| compound | symmetry | method | volume [Å³ per atom] |
|---|---|---|---|
| monoclinic AlSiTe₃ | C2/m | r2SCAN+rVV10 | 29 |